Calculated properties

formula; symmetry; case; functional; remark; result
N1 W3; P6₃22, no. 182; -; HSE06; -; density of states within about 0.2 eV of the Fermi energy 0.392 states/eV per atom
Cu1 Mn3; Pm3̄m, no. 221; -; HSE06; doubtful: the run may have ended in a false, metastable or unconverged electronic or spin state; "density of states within about 0.2 eV of the Fermi energy 0.507 states/eV per atom; spin polarisation in the vicinity of the Fermi level -23.86 %; maximum site-projected spin moment 1.464 Bohr magnetons"
Ga1 In1 Ti6; P6̄m2, no. 187; same cell size and shape as Ti₆InBi; r2SCAN; -; density of states within about 0.2 eV of the Fermi energy 0.861 states/eV per atom
Zr2MgAl; Cmmm; on the lattice of Zr2ZnAl; MS-PBEl; -; density of states within about 0.2 eV of the Fermi energy 0.777 states/eV per atom